Simulation summary

Formula	Symmetry	Theory	Remark	Net moment [μB per atom]
TmAl2Ge2	P-3m1	r²SCAN	4f moments left out	0.00
Sn5Ir3	No. 14	r²SCAN	-	0.00
Y4GeS3	Cmmm	r²SCAN	-	0.00
TlSbO3	No. 148	rev-vdW-DF2	-	0.00
SnPb4S5	No. 139	r²SCANh	-	0.00
BaHg2Bi	Fm-3m	r²SCAN	-	0.00
LiTiSi2O6	C2/c	r²SCAN	the magnetic order is undecided	0.10
ZrInS2	No. 164	r²SCAN+rVV10	-	0.00